First-principles data

When an O atom (neighbours Ga at 1.85 Å (which has 4 O), Zn at 2.00 Å (4 O), In at 2.09 Å (6 O), Zn at 2.14 Å (5 O); 2.42 Å from the defect) at interstitial H (charge -1; as H on metal; nearest metals Zn at 1.6 Å, Zn at 1.7 Å, Ga at 2.5 Å, Ga at 2.8 Å and In at 3.5 Å) in am-InGaZnO<sub>4</sub> is calculated with r²SCAN ΔSCF (remark: not checked against measurements; a learned potential made the glass; usually not the lowest form at this charge; includes a lasting rearrangement of the glass; without the cell's charged background, about 0.2 eV higher per unit of positive charge), the ΔE<sub>B</sub>(O 1s) with respect to the pristine-film O average is -0.09 eV.